First-principles data

Task: estimate the LDA result for the (001) Sc2InN3 surface (Immm, orthorhombic) (9.7 Å thick layer).
Answer: calculated smallest direct gap 0.781 eV

Q: What does HSE06@PBE give for a two-dimensional structure of Sn3Se2S4 (P-1, triclinic) (1L)?
A: The calculated smallest direct gap is 2.296 eV.

Task: estimate the PBE0@PBE result for a neutral N-site vacancy (V_N) (next to 2 Ge and 1 Si) in GeSiN2O (P1, triclinic) (30 atoms/cell).
Answer: calculated gap between filled and empty levels 2.048 eV, net spin moment of the cell 1 μB and largest spin moment on one atom 0.179 μB

Q: What does SCAN give for Al on the Sn site (Al_Sn) (site 2 of 2) in ordered Sn0.5Ge0.25Si0.25O2 (Pm, monoclinic) (x_Al = 25%) (remark: doubtful)?
A: The net spin moment of the cell is 0.183 μB and the largest spin moment on one atom is 0.092 μB.